Calculations on gaseous SbMe2(tBu) (name: (tert-butyl)dimethylantimony) with ωB97M-V//ωB97X-D3(BJ) yield a Sb 5p share of the orbital emptied by vertical ionization of 58 %, a C 2p share of the orbital emptied by vertical ionization of 20 %, a Sb 5s share of the orbital emptied by vertical ionization of 12 %, a H 1s share of the orbital emptied by vertical ionization of 8 % and a root-mean-square radius of the orbital emptied by vertical ionization of 2.0 Å.